pyrrole adsorbed on bare Si(100), with buckled dimers (p(2×2)), non-dissociative adsorption, θ = 0.85 nm⁻² by r2SCAN+rVV10 => E<sub>def</sub>(surface) 1.61 eV, adsorbate strain energy (distortion/interaction analysis) 6.50 eV, adsorbate-slab interaction energy, excluding deformation energies -10.00 eV, nonlocal dispersion contribution to the adsorption energy -0.32 eV